Calculated properties

## zinc blende boron phosphide (F-43m), neutral phosphorus-site vacancy (V(P)), periodic cell with 32 atoms
LAK results
largest atomic spin magnetic moment: 0.112 μ_B